DFT (r2SCAN) predicts that an O atom (bonded to 3 In and 1 Ga; 3.97 Å from the defect) at an O vacancy (charge 0; the missing O was bonded to 3 In and 1 Ga; nearest metals In at 2.0 Å, Ga at 2.0 Å, In at 2.2 Å, In at 2.5 Å and Zn at 3.5 Å) in amorphous InGaZnO4 of low density (4.75 g/cm³) (remark: not checked against measurements; a learned potential made the glass; with the core hole its sign may differ) has an initial-state O 1s core-level shift (CLS) from the mean O binding energy in the defect-free film of -0.39 eV and an O 1s binding energy shift in the initial-state approximation, relative to the same atom without the defect of -0.09 eV.